Ge3W4S11 in P-3 was studied in HSE, where its calculated band gap equals 0.9 eV.

La6Ir3O in Cmc21 was studied in r²SCAN, where its phonon-limited resistivity at 300 K equals 239 μΩ cm.

Within r2SCAN+DMFT at 600 K with no U on the anions and no 4f levels on trivalent Ce, paramagnetic, from the conductivity under 0.5 eV, CeTiN2 in R-3m is found to have a plasma energy of the conductivity under 0.5 eV by DMFT of 5.48 eV.

Cu1 Li1 O2 in I4/m, no. 87 (temperature: 300) was studied in Boltzmann equation in r2SCAN+U, where its mean lattice thermal conductivity at 300 K by the Boltzmann equation in r2SCAN+U equals 30.95 W/(m K), its lattice thermal conductivity in r2SCAN+U at 300 K in the worst direction equals 4.53 W/(m K), its ratio of the lattice thermal conductivity in r2SCAN+U at 300 K in the best direction to that in the worst equals 18.5, its mean width of the phonons, as a share of their frequency, in r2SCAN+U at 300 K equals 1.7 % and its share of the lattice thermal conductivity that is tunnelling between modes at 300 K by the Boltzmann equation in r2SCAN+U equals 1.07 %.

Within Meep, on r2SCAN with the gap of HSE06, NaLa2BiSeS in R3m is found to have a wire-grid extinction ratio at 248 nm of 38.3 dB and a wire-grid transmittance at 248 nm of 43 %.

Within r²SCAN, O6 Ra1 Rb1 W1 Y1 in F-43m, no. 216 is found to have a shear modulus of 84 GPa and a Young's modulus of 211 GPa.

Within r²SCAN, Ta2Nb2V7Ge in P3m1 is found to have a bulk modulus of 199 GPa.

RbHgZnF6 in F-43m was studied in r²SCAN, where its volume equals 16 Å³/atom.